Calculated properties

Task: estimate the r2SCAN result for a Ni atom occupying a Si lattice site in zinc blende Si0.5Ge0.5 (ordered-alloy cell, N↑ − N↓ equivalent to 1 μB with defect charge +1 and 2 μB with defect charge 0) (remark: the same atoms are lower as another defect; the spin is unsure; the carrier changes its orbital on the way; such barriers missed their lab check, and real ones can be far lower).
Answer: Marcus barrier for hole capture in charge state 0 0.00 eV

Q: What does DD-r²SCAN give for a substitutional Sc impurity in elemental silicon (total magnetic moment 0 μB for q = +1 and 1 μB for q = 0, metastable configuration at q = +1) (remark: one charge would lose its carrier to a band; other motions may carry the capture; the carrier changes its orbital on the way; from an extrapolated curve; such barriers missed their lab check, and real ones can be far lower)?
A: The ΔE_b for e⁻ capture (Marcus), initial charge state +1 is 0.99 eV.

Task: estimate the DD-r²SCAN result for interstitial O in α-quartz SiO2 [P3221] (net spin 1 μB at charge -1 and 0 μB at charge -2, in a metastable form at charge -2) (remark: one vibration describes it poorly; such barriers missed their lab check, and real ones can be far lower).
Answer: Marcus barrier for hole capture in charge state -2 1.68 eV

Q: What does DD-r²SCAN give for P on Si's site next to interstitial H in 4H-SiC [P63mc] (on the hexagonal site of Si, net spin 0 μB at charge +2 and 1 μB at charge +1, in a metastable form at charge +2) (remark: one charge is never the lowest (negative U); the pair isn't bound at some charges; one vibration describes it poorly; from an extrapolated curve; such barriers missed their lab check, and real ones can be far lower)?
A: The ΔE_b for e⁻ capture (Marcus), initial charge state +2 is 0.01 eV and the Marcus barrier for hole capture in charge state +1 is 0.00 eV.

Task: estimate the DD-r²SCAN result for the Pt interstitial in gallium mononitride (total spin moment of 0 μB in the +2 charge state and 1 μB in the +1 charge state) (remark: a lower electronic state was found; other motions may carry the capture; such barriers missed their lab check, and real ones can be far lower).
Answer: ΔE_b for e⁻ capture (Marcus), initial charge state +2 1.08 eV

Q: What does HSE06 give for an As atom occupying an O lattice site in m-hafnium(IV) oxide (O site with Hf coordination number 4 and average bond distance 2.20 Å, supercell moment 0 μB for charge +5, 1 μB for charge +4, metastable atomic arrangement for charge +5) (remark: it has rearranged away from the named sites; one charge is never the lowest (negative U); an unsure charge correction; other motions may carry the capture; such barriers missed their lab check, and real ones can be far lower)?
A: The ΔE_b for e⁻ capture (Marcus), initial charge state +5 is 0.44 eV.

Q: What does r2SCAN give for a substitutional Hg impurity in germanium (total spin moment of 2 μB in the 0 charge state and 1 μB in the -1 charge state) (remark: the spin is unsure; less sure for a partly filled level; depends on the cell's size; a real capture probably passes through an excited state; the carrier changes its orbital on the way; such barriers missed their lab check, and real ones can be far lower)?
A: The ΔE_b for e⁻ capture (Marcus), initial charge state 0 is 1.04 eV and the Marcus barrier for hole capture in charge state -1 is 0.08 eV.

Task: estimate the DD-r²SCAN result for a Mo atom occupying an In lattice site in cubic diindium trioxide (In sublattice position coordinated by 6 O atoms, mean separation 2.19 Å, total spin magnetization 0 μB (charge state +3), 1 μB (charge state +2)) (remark: such barriers missed their lab check, and real ones can be far lower).
Answer: ΔE_b for e⁻ capture (Marcus), initial charge state +3 0.12 eV

Task: estimate the HISS result for Cu on Hf's site in HfZrO4 [Pc] (net spin 3 μB at charge 0 and 2 μB at charge -1) (remark: the same atoms are lower as another defect; the spin is unsure; a lower electronic state was found; a real capture probably passes through an excited state; the host also self-traps holes; such barriers missed their lab check, and real ones can be far lower).
Answer: Marcus barrier for hole capture in charge state -1 0.02 eV

Q: What does HISS give for a Ga atom occupying a P lattice site in indium monophosphide (total spin moment of 3 μB in the +1 charge state and 2 μB in the 0 charge state) (remark: the same atoms are lower as another defect; the spin is unsure; such barriers missed their lab check, and real ones can be far lower)?
A: The ΔE_b for e⁻ capture (Marcus), initial charge state +1 is 0.48 eV, the hole capture barrier E_b (classical, CCD, initial charge state q = 0) is 0.13 eV and the Marcus barrier for hole capture in charge state 0 is 0.07 eV.

Task: estimate the HISS result for a vacant O site complexed with a vacant O site in zinc monoxide (total spin moment of 1 μB in the +1 charge state and 0 μB in the 0 charge state) (remark: one charge is never the lowest (negative U); the pair isn't bound at some charges; such barriers missed their lab check, and real ones can be far lower).
Answer: ΔE_b for e⁻ capture (Marcus), initial charge state +1 0.00 eV and Marcus barrier for hole capture in charge state 0 0.30 eV

Q: What does DD-r²SCAN give for Zn on Al's site in wurtzite AlN [P63mc] (net spin 1 μB at charge 0 and 0 μB at charge -1) (remark: such barriers missed their lab check, and real ones can be far lower)?
A: The Marcus barrier for hole capture in charge state -1 is 0.12 eV.